Calculated properties

PBE+D3(BJ) run on NbO2 (space group P63/mmc) finished: a-axis lattice constant = 2.962 Å, length of lattice vector c = 9.746 Å, D_calc = 5.602 g/cm^3, average nearest-neighbor distance = 2.075 Å [measured: NbO2 (I41/a): density = 5.9 g/cm³ (single crystal, 293 K)]